First-principles data

## Ti<sub>2</sub>SiAs<sub>3</sub> (P-4m2), neutral missing arsenic atom (v<sub>As</sub>) (8-fold site), 48-atom host supercell, chemical potentials taken from the elemental phases
OFR2 results
remark: doubtful: it includes the strain energy of another functional's geometry
energy of formation: 1.48 eV

## Zr2TiN (Immm), neutral H interstitial, 36-atom cell, from the pure elements
PET-OMat-S (machine-learned potential) results
energy of formation: -0.76 eV

## Sc<sub>3</sub>ZnO (Pm-3m), neutral missing scandium atom (v<sub>Sc</sub>), 40-atom host supercell, chemical potentials taken from the elemental phases
r²SCAN results
energy of formation: 1.56 eV

## SrHfO<sub>3</sub> (strontium hafnate) (R-3c), neutral antisite hafnium on the strontium sublattice (Hf<sub>Sr</sub>), 40-atom host supercell, chemical potentials taken from the elemental phases
LDA results
remark: doubtful: it includes the strain energy of another functional's geometry
energy of formation: 4.81 eV

## Sc<sub>3</sub>Ru<sub>4</sub>Si (P4/mmm), neutral antisite ruthenium on the silicon sublattice (Ru<sub>Si</sub>), 32-atom host supercell, chemical potentials taken from the elemental phases
AM05 results
remark: doubtful: it includes the strain energy of another functional's geometry
energy of formation: 2.46 eV

## HfTi<sub>2</sub>SnS<sub>8</sub> (P2/m), neutral hafnium self-interstitial (Hf<sub>i</sub>), 24-atom host supercell, chemical potentials taken from the elemental phases
r²SCAN+D3(BJ) results
energy of formation: -3.17 eV

## ordered In<sub>0.875</sub>Ga<sub>0.125</sub>P (Fmm2), neutral antisite phosphorus on the indium sublattice (P<sub>In</sub>) (site 2 of 3), 32-atom host supercell, chemical potentials taken from the elemental phases
LDA results
remark: doubtful: it includes the strain energy of another functional's geometry
energy of formation: 2.28 eV

## Cu<sub>2</sub>ZnI<sub>4</sub> (I-42m), neutral antisite iodine on the copper sublattice (I<sub>Cu</sub>), 35-atom host supercell, chemical potentials taken from the elemental phases
r²SCAN+D3(BJ)-ATM results
energy of formation: 1.26 eV

## Ag<sub>7</sub>Cu (I4/mmm), neutral copper self-interstitial (Cu<sub>i</sub>), 32-atom host supercell, Ag-rich regime
PBEsol results
energy of formation: 1.76 eV

## La5Rh2Bi (Fmmm), neutral Bi interstitial, 32-atom cell, from the pure elements
r²SCAN+D3(BJ)-ATM results
energy of formation: -0.84 eV

## CrPd<sub>6</sub>Sn (P4/mmm), neutral antisite palladium on the chromium sublattice (Pd<sub>Cr</sub>), 32-atom host supercell, chemical potentials taken from the elemental phases
mBEEF results
remark: doubtful: it includes the strain energy of another functional's geometry
energy of formation: 0.57 eV

## ordered In<sub>0.25</sub>Ga<sub>0.25</sub>Al<sub>0.5</sub>P (I-4), neutral missing phosphorus atom (v<sub>P</sub>), 32-atom host supercell, chemical potentials taken from the elemental phases
HSE06 results
remark: doubtful: it includes the strain energy of another functional's geometry
energy of formation: 3.77 eV